At the DD-PBE0 on HSE06 geometries level, La on Hf's site in HfO2 (space group Pca21) (charge +1, spin 1, about C1 symmetry, nucleus: Hf with 7 O at 2.02 to 2.23 Å, 2.19 Å from the atom with the most spin) (remark: a lower, rearranged state exists; the defect's images may have set the spin's place; the electron may be partly the host's own; the isotropic part lacks core polarization) shows an isotropic ¹⁷⁷Hf hyperfine coupling a of -11.1 MHz and an axial ¹⁷⁷Hf hyperfine coupling b (A∥ = a + 2b) of -0.37 MHz.
According to r2SCAN on HSE06 geometries, a hydrogen interstitial defect complexed with aluminum at the zirconium position in hafnium zirconium oxide (HfZrO₄) (space group Pc) (polar orthorhombic phase, Hf and Zr in alternate (001) planes, charge -1, spin 1/2, about C1 symmetry, nucleus: Hf with 7 O at 2.05 to 2.27 Å, 3.28 Å from the atom with the most spin) (remark: hardly checked against measurements for such a metal; this charge is never the stable one; the isotropic part lacks core polarization) has an isotropic ¹⁷⁷Hf hyperfine coupling a of -14.9 MHz and an axial ¹⁷⁷Hf hyperfine coupling b (A∥ = a + 2b) of 3.50 MHz.